Relaxed structures from a DFT study of these cases:
- the reaction C2H5S* → C2H5* + S* at a full inhibitor layer of diethyl sulfide (bound by Et2S → C2H5S* + C2H5*; 2.2 per nm²) on bare TiN(100)
- the reaction C2H5S* → C2H4 + S* + H* at a full inhibitor layer of diethyl sulfide (bound by Et2S → C2H5S* + C2H5*; 2.2 per nm²) on bare TiN(100)

They can include metastable forms and reference structures, such as a clean host or a free molecule. Learned potentials proposed many of the starting structures, and made any amorphous part.

A slab (C16H40N80S4Ti80), relaxed in r2SCAN+rVV10 with the first 80 atoms held:
220
Lattice="13.3585 0 0 0 13.3585 0 0 0 27.5" pbc="T T F"
N 0 0 6
N 6.679 0 6
Ti 4.676 0.668 6
Ti 11.355 0.668 6
N 2.672 1.336 6
N 9.351 1.336 6
Ti 0.668 2.004 6
Ti 7.347 2.004 6
N 5.343 2.672 6
N 12.023 2.672 6
Ti 3.34 3.34 6
Ti 10.019 3.34 6
N 1.336 4.008 6
N 8.015 4.008 6
Ti 6.011 4.676 6
Ti 12.691 4.676 6
N 4.008 5.343 6
N 10.687 5.343 6
Ti 2.004 6.011 6
Ti 8.683 6.011 6
N 0 6.679 6
N 6.679 6.679 6
Ti 4.676 7.347 6
Ti 11.355 7.347 6
N 2.672 8.015 6
N 9.351 8.015 6
Ti 0.668 8.683 6
Ti 7.347 8.683 6
N 5.343 9.351 6
N 12.023 9.351 6
Ti 3.34 10.019 6
Ti 10.019 10.019 6
N 1.336 10.687 6
N 8.015 10.687 6
Ti 6.011 11.355 6
Ti 12.691 11.355 6
N 4.008 12.023 6
N 10.687 12.023 6
Ti 2.004 12.691 6
Ti 8.683 12.691 6
Ti 0 0 8.112
Ti 6.679 0 8.112
N 4.676 0.668 8.112
N 11.355 0.668 8.112
Ti 2.672 1.336 8.112
Ti 9.351 1.336 8.112
N 0.668 2.004 8.112
N 7.347 2.004 8.112
Ti 5.343 2.672 8.112
Ti 12.023 2.672 8.112
N 3.34 3.34 8.112
N 10.019 3.34 8.112
Ti 1.336 4.008 8.112
Ti 8.015 4.008 8.112
N 6.011 4.676 8.112
N 12.691 4.676 8.112
Ti 4.008 5.343 8.112
Ti 10.687 5.343 8.112
N 2.004 6.011 8.112
N 8.683 6.011 8.112
Ti 0 6.679 8.112
Ti 6.679 6.679 8.112
N 4.676 7.347 8.112
N 11.355 7.347 8.112
Ti 2.672 8.015 8.112
Ti 9.351 8.015 8.112
N 0.668 8.683 8.112
N 7.347 8.683 8.112
Ti 5.343 9.351 8.112
Ti 12.023 9.351 8.112
N 3.34 10.019 8.112
N 10.019 10.019 8.112
Ti 1.336 10.687 8.112
Ti 8.015 10.687 8.112
N 6.011 11.355 8.112
N 12.691 11.355 8.112
Ti 4.008 12.023 8.112
Ti 10.687 12.023 8.112
N 2.004 12.691 8.112
N 8.683 12.691 8.112
Ti 4.7 0.642 10.233
Ti 11.353 0.674 10.22
N 2.677 1.331 10.239
N 9.339 1.333 10.247
Ti 0.645 1.992 10.203
Ti 7.318 1.987 10.229
Ti 3.359 3.345 10.21
Ti 10.048 3.355 10.233
N 1.33 4.015 10.242
N 8.02 4.003 10.242
Ti 6 4.676 10.209
Ti 12.648 4.671 10.233
Ti 2.034 6.034 10.229
Ti 8.737 6.005 10.218
N 6.688 6.689 10.24
Ti 4.636 7.343 10.222
Ti 11.359 7.351 10.249
N 2.674 8.022 10.244
N 9.353 8.016 10.243
Ti 0.685 8.678 10.23
Ti 7.358 8.725 10.228
Ti 3.341 10.02 10.243
Ti 10.023 10.008 10.223
Ti 12.69 11.349 10.233
Ti 5.998 11.384 10.242
N 4.002 12.021 10.243
N 10.673 12.023 10.246
Ti 2.014 12.675 10.229
Ti 8.627 12.661 10.23
N 6.675 0.004 10.251
N 5.34 2.67 10.271
N 12.022 2.665 10.269
N 4.01 5.34 10.26
N 10.693 5.347 10.251
N 0.006 6.673 10.252
N 12.03 9.347 10.261
N 5.344 9.354 10.25
N 1.334 10.685 10.254
N 8.007 10.686 10.263
N 13.356 13.354 10.263
Ti 2.674 1.319 12.223
Ti 9.331 1.326 12.243
N 0.717 2.032 12.234
Ti 1.338 4.009 12.215
Ti 8.032 4.015 12.238
Ti 6.688 6.682 12.206
Ti 10.68 12.011 12.233
N 11.289 0.636 12.278
N 7.341 2.038 12.33
N 3.285 3.309 12.254
N 6.071 4.705 12.263
N 8.68 6.024 12.324
Ti 0 6.681 12.252
N 4.693 7.33 12.333
Ti 9.365 8.016 12.255
N 0.697 8.659 12.302
N 7.339 8.666 12.331
Ti 5.342 9.342 12.26
N 3.34 10.025 12.324
N 10.032 10.012 12.304
Ti 1.314 10.691 12.268
N 12.68 11.389 12.346
N 1.983 12.697 12.344
N 8.674 12.686 12.334
Ti 13.337 0.031 12.371
N 4.663 0.675 12.363
Ti 12.035 2.627 12.37
Ti 5.328 2.735 12.362
N 10.025 3.315 12.357
N 12.698 4.666 12.392
Ti 4.029 5.318 12.374
N 2.01 6.002 12.389
N 11.365 7.347 12.378
N 5.995 11.359 12.368
Ti 6.657 0.02 12.52
Ti 10.686 5.323 12.526
Ti 2.688 7.993 12.522
Ti 12.039 9.377 12.454
Ti 8.012 10.681 12.491
Ti 3.989 12.009 12.549
S 12.993 1.378 14.531
H 8.769 1.474 14.527
H 9.771 8.731 14.534
C 6.885 0.344 14.627
S 4.742 4.17 14.567
C 2.98 8.237 14.636
H 4.821 9.443 14.552
H 8.765 3.67 14.653
C 10.327 5.206 14.653
H 0.365 7.577 14.718
C 3.746 12.054 14.668
H 2.387 0.387 14.841
H 2.756 2.825 14.764
H 8.158 5.332 14.839
H 8.109 8.075 14.793
S 12.504 9.64 14.8
H 6.199 1.162 14.877
H 2.277 9.03 14.929
S 8.154 10.48 14.862
H 2.996 11.292 14.921
H 11.002 0.126 15.012
H 1.915 5.172 15.025
H 5.065 7.727 14.98
C 8.281 0.669 15.118
H 4.103 0.801 15.051
H 11.15 4.603 15.06
C 8.98 4.655 15.1
H 10.449 6.219 15.053
H 2.646 7.321 15.138
C 4.389 8.579 15.095
C 8.845 8.815 15.132
H 4.695 11.708 15.097
H 6.516 12.805 15.137
H 8.922 13.146 15.091
H 12.041 7.313 15.22
C 3.346 0.041 15.251
C 3.267 3.528 15.431
C 12.912 7.952 15.364
C 11.791 0.565 15.63
C 2.301 4.609 15.881
H 8.302 1.06 16.142
H 4.443 8.898 16.143
H 12.317 13.098 16.116
H 10.671 2.34 16.155
H 8.901 4.49 16.181
H 3.203 0.014 16.339
H 3.627 2.946 16.282
H 1.452 4.159 16.403
H 2.786 5.323 16.549
C 11.216 1.532 16.648
C 9.206 8.58 16.59
H 9.594 7.567 16.727
C 0.006 7.926 16.813
H 9.969 9.291 16.906
H 0.889 8.551 16.956
H 0.255 6.905 17.114
H 12.011 1.978 17.248
H 8.328 8.702 17.226
H 10.527 1.015 17.32
H 12.574 8.294 17.469

A slab (C14H36N80S4Ti80), relaxed in r2SCAN+rVV10 with the first 80 atoms held:
214
Lattice="13.3585 0 0 0 13.3585 0 0 0 27.5" pbc="T T F"
N 0 0 6
N 6.679 0 6
Ti 4.676 0.668 6
Ti 11.355 0.668 6
N 2.672 1.336 6
N 9.351 1.336 6
Ti 0.668 2.004 6
Ti 7.347 2.004 6
N 5.343 2.672 6
N 12.023 2.672 6
Ti 3.34 3.34 6
Ti 10.019 3.34 6
N 1.336 4.008 6
N 8.015 4.008 6
Ti 6.011 4.676 6
Ti 12.691 4.676 6
N 4.008 5.343 6
N 10.687 5.343 6
Ti 2.004 6.011 6
Ti 8.683 6.011 6
N 0 6.679 6
N 6.679 6.679 6
Ti 4.676 7.347 6
Ti 11.355 7.347 6
N 2.672 8.015 6
N 9.351 8.015 6
Ti 0.668 8.683 6
Ti 7.347 8.683 6
N 5.343 9.351 6
N 12.023 9.351 6
Ti 3.34 10.019 6
Ti 10.019 10.019 6
N 1.336 10.687 6
N 8.015 10.687 6
Ti 6.011 11.355 6
Ti 12.691 11.355 6
N 4.008 12.023 6
N 10.687 12.023 6
Ti 2.004 12.691 6
Ti 8.683 12.691 6
Ti 0 0 8.112
Ti 6.679 0 8.112
N 4.676 0.668 8.112
N 11.355 0.668 8.112
Ti 2.672 1.336 8.112
Ti 9.351 1.336 8.112
N 0.668 2.004 8.112
N 7.347 2.004 8.112
Ti 5.343 2.672 8.112
Ti 12.023 2.672 8.112
N 3.34 3.34 8.112
N 10.019 3.34 8.112
Ti 1.336 4.008 8.112
Ti 8.015 4.008 8.112
N 6.011 4.676 8.112
N 12.691 4.676 8.112
Ti 4.008 5.343 8.112
Ti 10.687 5.343 8.112
N 2.004 6.011 8.112
N 8.683 6.011 8.112
Ti 0 6.679 8.112
Ti 6.679 6.679 8.112
N 4.676 7.347 8.112
N 11.355 7.347 8.112
Ti 2.672 8.015 8.112
Ti 9.351 8.015 8.112
N 0.668 8.683 8.112
N 7.347 8.683 8.112
Ti 5.343 9.351 8.112
Ti 12.023 9.351 8.112
N 3.34 10.019 8.112
N 10.019 10.019 8.112
Ti 1.336 10.687 8.112
Ti 8.015 10.687 8.112
N 6.011 11.355 8.112
N 12.691 11.355 8.112
Ti 4.008 12.023 8.112
Ti 10.687 12.023 8.112
N 2.004 12.691 8.112
N 8.683 12.691 8.112
N 6.679 0.004 10.25
Ti 4.704 0.643 10.23
Ti 11.356 0.672 10.221
N 2.679 1.333 10.234
N 9.341 1.331 10.248
Ti 0.646 1.992 10.196
Ti 7.322 1.985 10.229
Ti 3.363 3.343 10.207
Ti 10.046 3.352 10.228
N 1.332 4.012 10.239
N 8.02 4.002 10.239
Ti 5.999 4.674 10.205
Ti 12.643 4.672 10.23
N 10.691 5.346 10.241
Ti 2.036 6.039 10.234
Ti 8.737 6 10.216
N 6.691 6.688 10.237
Ti 4.644 7.34 10.225
Ti 11.362 7.36 10.247
N 9.35 8.015 10.242
Ti 0.658 8.688 10.226
Ti 7.357 8.73 10.22
N 12.031 9.347 10.245
N 5.347 9.355 10.248
Ti 3.345 10.013 10.245
Ti 10.044 10.002 10.227
N 1.337 10.686 10.248
Ti 12.686 11.335 10.237
Ti 6 11.388 10.233
N 4.004 12.024 10.239
N 10.674 12.024 10.246
Ti 2.013 12.683 10.226
Ti 8.629 12.658 10.231
N 5.342 2.669 10.269
N 12.022 2.663 10.266
N 4.012 5.339 10.258
N 0.006 6.671 10.252
N 2.664 8.025 10.259
N 8.014 10.684 10.263
N 13.353 13.354 10.264
Ti 2.671 1.311 12.221
Ti 9.338 1.327 12.246
N 0.719 2.03 12.228
Ti 1.355 3.995 12.211
Ti 8.033 4.017 12.233
Ti 13.322 6.595 12.238
Ti 6.68 6.683 12.206
Ti 9.343 8 12.247
Ti 1.345 10.786 12.237
Ti 10.684 12.017 12.235
N 11.291 0.633 12.287
N 7.344 2.037 12.325
N 3.29 3.308 12.254
N 6.076 4.699 12.257
N 8.685 6.017 12.338
N 11.354 7.33 12.334
N 7.343 8.667 12.321
Ti 5.358 9.356 12.255
N 3.35 10.033 12.317
N 10.026 10.01 12.317
N 12.688 11.385 12.339
N 8.676 12.684 12.336
Ti 13.321 0.056 12.38
N 4.671 0.678 12.359
Ti 12.039 2.64 12.364
Ti 5.329 2.729 12.362
N 10.019 3.317 12.363
N 12.697 4.662 12.396
Ti 4.036 5.297 12.377
N 2.013 5.994 12.386
N 4.702 7.327 12.365
N 0.685 8.672 12.413
N 5.996 11.364 12.361
N 1.989 12.704 12.35
Ti 6.668 0.022 12.517
Ti 2.779 7.952 12.499
Ti 8.01 10.68 12.502
Ti 4.02 12.012 12.547
Ti 10.668 5.32 12.551
Ti 11.946 9.382 12.746
H 0.596 8.726 13.454
S 13 1.398 14.532
H 8.761 1.509 14.531
C 6.891 0.357 14.623
S 4.775 4.146 14.56
C 2.853 8.254 14.632
H 9.504 8.564 14.579
H 4.765 9.346 14.634
H 8.749 3.879 14.749
C 10.456 5.251 14.674
C 3.76 12.047 14.663
H 2.414 0.391 14.835
H 2.795 2.798 14.796
H 7.785 8.082 14.833
H 6.206 1.176 14.871
H 2.192 9.088 14.906
S 12.171 9.368 14.884
S 8.051 10.468 14.863
H 3.009 11.286 14.91
H 11.014 0.143 15.024
H 11.235 4.555 15.016
H 1.951 5.145 15.021
H 8.325 5.58 15.005
C 8.287 0.685 15.11
H 4.13 0.788 15.07
H 10.733 6.242 15.06
H 2.433 7.368 15.124
H 4.888 7.63 15.087
H 4.707 11.692 15.09
H 6.525 12.818 15.135
H 8.937 13.169 15.063
C 9.092 4.826 15.203
C 4.257 8.519 15.166
C 8.586 8.751 15.167
C 3.365 0.032 15.254
C 3.31 3.513 15.446
C 11.799 0.593 15.638
C 2.353 4.604 15.884
H 8.312 1.057 16.14
H 10.664 2.366 16.142
H 12.327 13.135 16.135
H 4.267 8.841 16.214
H 3.681 2.947 16.303
H 9.078 4.638 16.283
H 3.207 13.353 16.339
H 1.514 4.172 16.435
H 2.849 5.337 16.522
C 11.217 1.569 16.644
C 8.919 8.509 16.628
H 9.219 7.469 16.776
H 9.743 9.151 16.94
H 12.009 2.031 17.237
H 10.535 1.054 17.324
H 8.052 8.716 17.257
